DFT results

Li2CdZnSb2 in R3m | PBEsol | elastic Debye temperature θD 255.8 K